Computed values

1. MnGeI4 [C2/m]: LDA+U magnetic moment 0.83 μB/atom
2. YPt2Sn [P63/mmc, #194], under uniaxial strain of +1.5% in the [1-100] direction: r²SCAN lattice constant a 4.573 Å, lattice constant c 9.063 Å, density 12.23 g/cm³, mean distance to the nearest neighbour 2.802 Å, shortest distance from Y to its first shell of neighbours 2.995 Å, longest distance from Y to its first shell of neighbours 3.067 Å
3. LuSbO4 [P2/c, #13]: r²SCAN (remark: doubtful) hole mass (harmonic mean over directions) 2.764 m_e
4. EuNiGa6 [P4/mmm]: r²SCAN bulk modulus 81 GPa
5. CdAl4SbAs3Se [Pm, #6], under biaxial strain of +1.5% in the (100) plane: HSE06 lattice constant a 7.088 Å, lattice constant b 4.189 Å, lattice constant c 17.44 Å, density 4.182 g/cm³, mean distance to the nearest neighbour 2.501 Å, shortest distance from Cd to its first shell of neighbours 2.627 Å
6. ZrTeFI [Pm, #6]: HSE06+D3 computed band gap 1.50 eV
7. NaIn2Br3 [C2/c], C2 order with 56% unlike pairs: HSE06 computed band gap 2.41 eV
8. SrScAgTe3 [Cmcm]: PET-OMAD-S (machine-learned potential) shear modulus (Hill average) 17.32 GPa, Young's modulus (Hill average) 45.49 GPa, Poisson's ratio (Hill average) 0.313, longitudinal speed of sound in a polycrystal 3.212 km/s, transverse speed of sound in a polycrystal 1.675 km/s, elastic Debye temperature 183.9 K
9. Sr2Hf2ZrO8 [C2/m, #12], cell parameters taken from Ba2Hf2ZrO8: evGW0@PBEsol computed smallest direct gap 6.294 eV
10. Cu3NiSe2S2 [Cmm2, #35]: HSE06 formation energy -0.13 eV/atom
11. WIrCu [I4mm]: PBEsol (remark: doubtful: two programs disagree under PBEsol) extinction coefficient at 193 nm 2.530
12. CdAlSbS [R3m, #160]: PBEsol volume 26.8 Å³/atom
13. Nb2SSeTe2 [P3m1, #156], P3m1 ordering, 27% unlike pairs: HSE06+D3(BJ) computed band gap 0.00 eV
14. Sc2Hg3Sb4 [P-43m, #215], under uniaxial strain of +3.6% in the [110] direction: vdW-DF2 electron effective mass 0.18 m_e
15. Rb3SbO4 [Imm2], on the lattice of Cs3SbO4: HSE06 computed band gap 3.89 eV
16. ordered Cs0.5Rb0.5O [C2, #5], C2 ordering, 62% unlike pairs: HSE06 density 4.230 g/cm³, mean distance to the nearest neighbour 2.182 Å, lattice constant a 15.64 Å, lattice constant b 7.568 Å, lattice constant c 7.356 Å, β of the conventional cell 115.4 °